fluorinated m-HfO2(-111) slab with 18.3 F atoms per nm² of surface, surface Hf atom (bonded to 4 F and 4 O; 2.2 Å below the adsorbate-free surface's top heavy atom) beside intact adsorbed ClF3, adsorbed at an areal density of 0.76/nm² by r2SCAN on r2SCAN+rVV10 geometries (remark: the surface is metastable, as it has a lower form; partly dissociated, with a bond stretched by over 18%; a bond of the surface opens) => Bader charge of Hf (ground state) 2.73 e, Bader charge of Hf (with the core hole, counting its charge) 2.93 e